Task: estimate the MACE-MPA-0 (machine-learned potential) result for monoclinic CsNa<sub>2</sub>TaSeS<sub>3</sub> (space group Cm, #8).
Answer: bulk modulus 19 GPa

Q: What does GGA-PBEsol give for tetragonal FeNi<sub>6</sub>Zn (space group P4/mmm, #123)?
A: The density of states within about 0.4 eV of the Fermi level is 0.913 states/eV per atom, the spin polarisation near the Fermi level is -37.46 % and the largest spin moment on one atom is 2.736 μB.

Task: estimate the r²SCAN result for orthorhombic Cr<sub>2</sub>NiB<sub>2</sub> (space group Immm, #71).
Answer: volume 8.7 Å³ per atom

Task: estimate the PET-OMat-S (machine-learned potential) result for trigonal TaWC (space group P-3m1, #164).
Answer: elastic constant C44 112.1 GPa and Poisson's ratio (Hill average) 0.292

Task: estimate the HSE result for orthorhombic Pt<sub>3</sub>Au (space group Pmmm, #47).
Answer: density of states within about 0.2 eV of the Fermi level 0.914 states/eV per atom and mean Fermi velocity 4.211 10⁵ m/s

Task: estimate the HSE result for orthorhombic CaIrPtSi<sub>2</sub> (space group Cmme, #67).
Answer: density of states within about 0.4 eV of the Fermi level 0.292 states/eV per atom

Task: estimate the PBEsol+DMFT result for the point defect Re<sub>Co</sub> in cubic Mn<sub>2</sub>CoAl (space group F-43m, #216) (1 out of 8).
Answer: largest lasting moment of a d shell in the paramagnet 3.250 μB and largest instantaneous moment of a d shell 3.482 μB

Task: estimate the r²SCAN result for the (11-20) surface of SrPtZn (space group P-6m2) (10.8 Å film).
Answer: work function 3.11 eV

Q: What does HSE give for monoclinic CsSiP<sub>2</sub>O<sub>7</sub>F (space group P2<sub>1</sub>, #4)?
A: The lattice constant a is 4.570 Å, the lattice constant b is 8.114 Å and the lattice constant c is 9.733 Å.

Task: estimate the HSE result for the point defect B<sub>Al</sub> (site 2 of 4) in monoclinic In<sub>3</sub>GaAl<sub>4</sub>As<sub>8</sub> (space group Pm, #6) (dopant: B, 25%).
Answer: lattice constant a 8.108 Å, lattice constant b 4.035 Å, lattice constant c 12.16 Å, mean distance from the doped site to its 4 nearest neighbours 2.220 Å and change in volume per atom -5.625 %

Task: estimate the PET-OMAD-S (machine-learned potential) result for a (1 1 0)-oriented tetragonal MgHf<sub>2</sub>Zr surface (space group P4mm, #99) (10.9 Å thick).
Answer: surface energy 1.49 J/m²

Q: What does HSE give for a neutral Ge interstitial in Sn2Ge13Si (space group Cm) (32-atom cell, from the pure elements) (remark: doubtful: it includes the strain energy of another functional's geometry)?
A: The defect formation energy is 3.49 eV.